First-principles data

## Li2CdUS4 [#10]
r2SCAN shifted to the HSE06 gap results
computed absorption threshold measured from the band-gap energy: 0.34 eV
direct absorption edge (α = 10 μm⁻¹): 2.91 eV
direct optical absorption coefficient α at λ = 589 nm: 0.00 per μm
theoretical maximum power conversion efficiency of a 0.5 μm thick solar cell from direct absorption: 9.0 %

## NiP2O7 [#5]
r2SCAN+U shifted to the HSE06 gap results
computed absorption threshold measured from the band-gap energy: 0.02 eV
direct absorption edge (α = 10 μm⁻¹): 1.44 eV
direct optical absorption coefficient α at λ = 589 nm: 37 per μm
theoretical maximum power conversion efficiency of a 0.5 μm thick solar cell from direct absorption: 32.9 %

## K5AlGe8 [#166]
r2SCAN shifted to the HSE06 gap results
computed absorption threshold measured from the band-gap energy: 0.11 eV
direct absorption edge (α = 10 μm⁻¹): 1.90 eV
direct optical absorption coefficient α at λ = 589 nm: 23 per μm
theoretical maximum power conversion efficiency of a 0.5 μm thick solar cell from direct absorption: 26.3 %

## Na2Rh2US6 [C2/m]
r2SCAN shifted to the HSE06 gap results
computed absorption threshold measured from the band-gap energy: 0.07 eV
direct absorption edge (α = 10 μm⁻¹): 2.37 eV
direct optical absorption coefficient α at λ = 589 nm: 2.4 per μm
theoretical maximum power conversion efficiency of a 0.5 μm thick solar cell from direct absorption: 24.5 %

## HfGeMoO6 [#102]
r2SCAN+U shifted to the HSE06 gap results
computed absorption threshold measured from the band-gap energy: 0.11 eV
direct absorption edge (α = 10 μm⁻¹): 3.73 eV
direct optical absorption coefficient α at λ = 589 nm: 1.6 per μm
theoretical maximum power conversion efficiency of a 0.5 μm thick solar cell from direct absorption: 12.2 %

## SrYCuTe2S [#63]
r2SCAN+rVV10 shifted to the HSE06 gap results
computed absorption threshold measured from the band-gap energy: 0.54 eV
direct absorption edge (α = 10 μm⁻¹): 2.92 eV
direct optical absorption coefficient α at λ = 589 nm: 2.8 per μm
theoretical maximum power conversion efficiency of a 0.5 μm thick solar cell from direct absorption: 16.2 %

## Li3Ti2V2O8 [#12]
r2SCAN+U shifted to the HSE06 gap results
computed absorption threshold measured from the band-gap energy: 0.29 eV
direct absorption edge (α = 10 μm⁻¹): 1.69 eV
direct optical absorption coefficient α at λ = 589 nm: 30 per μm
theoretical maximum power conversion efficiency of a 0.5 μm thick solar cell from direct absorption: 22.7 %

## K2PbZrTe4 [#10]
r2SCAN+rVV10 shifted to the HSE06 gap results
computed absorption threshold measured from the band-gap energy: 0.44 eV
direct absorption edge (α = 10 μm⁻¹): 1.77 eV
theoretical maximum power conversion efficiency of a 0.5 μm thick solar cell from direct absorption: 16.9 %

## Ca2BiHfO6 [R3]
r2SCAN shifted to the HSE06 gap results
computed absorption threshold measured from the band-gap energy: 0.10 eV
direct absorption edge (α = 10 μm⁻¹): 1.21 eV
direct optical absorption coefficient α at λ = 589 nm: 0.00 per μm
theoretical maximum power conversion efficiency of a 0.5 μm thick solar cell from direct absorption: 12.6 %

## Ba2TaN3 [#63]
r2SCAN shifted to the HSE06 gap results
computed absorption threshold measured from the band-gap energy: 0.59 eV
direct absorption edge (α = 10 μm⁻¹): 3.34 eV
direct optical absorption coefficient α at λ = 589 nm: 0.00 per μm
theoretical maximum power conversion efficiency of a 0.5 μm thick solar cell from direct absorption: 4.8 %

## PdF5 [#15]
r2SCAN+rVV10 shifted to the HSE06 gap results
computed absorption threshold measured from the band-gap energy: 0.04 eV
direct absorption edge (α = 10 μm⁻¹): 1.53 eV
direct optical absorption coefficient α at λ = 589 nm: 24 per μm
theoretical maximum power conversion efficiency of a 0.5 μm thick solar cell from direct absorption: 31.5 %

## ordered Sr0.2Ca0.8Te [#139]
r2SCAN shifted to the HSE06 gap+SOC results
computed absorption threshold measured from the band-gap energy: 1.03 eV
direct absorption edge (α = 10 μm⁻¹): 3.34 eV
direct optical absorption coefficient α at λ = 589 nm: 0.00 per μm
theoretical maximum power conversion efficiency of a 0.5 μm thick solar cell from direct absorption: 3.2 %